Calculated properties

1. MgCd2O3 (Cmc2_1), temperature: 300: hybrid DFT (HSE06) κ_L along the highest-κ_L direction (BTE, HSE06, 300 K) 13.23 W/(m·K), κ_L,avg (300 K, isotopically pure, BTE, HSE06) 11.38 W/(m·K), proportion of heat-carrying phonon scattering due to 4-phonon interactions at 300 K (Peierls-Boltzmann equation, HSE06 hybrid functional) 8.0 %, phonon mean free path at 50% cumulative lattice thermal conductivity at 300 K (BTE, HSE06) 109.7 nm, a-axis lattice thermal conductivity at 300 K (BTE, HSE06) 9.05 W/(m·K), HSE06-BTE κ_l ∥ b at 300 K 10.83 W/(m·K)
2. AgGaTe2 (I-42d), temperature: 300: hybrid DFT (HSE06) κ_L along the highest-κ_L direction (BTE, HSE06, 300 K) 2.08 W/(m·K), κ_L,avg (300 K, isotopically pure, BTE, HSE06) 2.09 W/(m·K), proportion of heat-carrying phonon scattering due to 4-phonon interactions at 300 K (Peierls-Boltzmann equation, HSE06 hybrid functional) 21.7 %, phonon mean free path at 50% cumulative lattice thermal conductivity at 300 K (BTE, HSE06) 98.5 nm, a-axis lattice thermal conductivity at 300 K (BTE, HSE06) 2.08 W/(m·K), HSE06-BTE κ_l ∥ b at 300 K 2.08 W/(m·K) [measured: thermal conductivity 1 W/(m K) (chalcopyrite, 300 K)]
3. Mg4Te3Se (P-4m2): hybrid DFT (HSE06) κ_L along the highest-κ_L direction (BTE, HSE06, 300 K) 11.97 W/(m·K)
4. mercuric peroxide (HgO2) (Pbca), temperature: 300: HSE06+D3 κ_L along the highest-κ_L direction (BTE, HSE06, 300 K) 20.66 W/(m·K), κ_L,avg (300 K, isotopically pure, BTE, HSE06) 8.41 W/(m·K), proportion of heat-carrying phonon scattering due to 4-phonon interactions at 300 K (Peierls-Boltzmann equation, HSE06 hybrid functional) 22.1 %, phonon mean free path at 50% cumulative lattice thermal conductivity at 300 K (BTE, HSE06) 22.6 nm, a-axis lattice thermal conductivity at 300 K (BTE, HSE06) 20.66 W/(m·K), HSE06-BTE κ_l ∥ b at 300 K 2.10 W/(m·K)
5. Ag2InGaTe4 (I-4): hybrid DFT (HSE06) κ_L along the highest-κ_L direction (BTE, HSE06, 300 K) 2.03 W/(m·K)
6. Na3Mg2SbS6 (C2/m): hybrid DFT (HSE06) κ_L along the highest-κ_L direction (BTE, HSE06, 300 K) 2.99 W/(m·K)
7. MgCd2Te3 (Cc): hybrid DFT (HSE06) κ_L along the highest-κ_L direction (BTE, HSE06, 300 K) 4.88 W/(m·K)
8. ytterbium(II) telluride (YbTe) (Fm-3m): hybrid DFT (HSE06) κ_L along the highest-κ_L direction (BTE, HSE06, 300 K) 6.97 W/(m·K), HSE06 gain in phonon thermal conductivity at 300 K on removing isotope scattering 1.31 %
9. Ca3Ga2P4 (C2/c): hybrid DFT (HSE06) κ_L along the highest-κ_L direction (BTE, HSE06, 300 K) 2.14 W/(m·K)
10. Ag2InGaO4 (P2/m), temperature: 300: hybrid DFT (HSE06) κ_L along the highest-κ_L direction (BTE, HSE06, 300 K) 21.62 W/(m·K), κ_L,avg (300 K, isotopically pure, BTE, HSE06) 13.95 W/(m·K), proportion of heat-carrying phonon scattering due to 4-phonon interactions at 300 K (Peierls-Boltzmann equation, HSE06 hybrid functional) 16.1 %, phonon mean free path at 50% cumulative lattice thermal conductivity at 300 K (BTE, HSE06) 91.7 nm, a-axis lattice thermal conductivity at 300 K (BTE, HSE06) 10.87 W/(m·K), HSE06-BTE κ_l ∥ b at 300 K 9.17 W/(m·K)
11. HgGa4P4Se (R3m): hybrid DFT (HSE06) κ_L along the highest-κ_L direction (BTE, HSE06, 300 K) 7.93 W/(m·K)
12. MgHgTe2 (R3m): hybrid DFT (HSE06) κ_L along the highest-κ_L direction (BTE, HSE06, 300 K) 2.79 W/(m·K)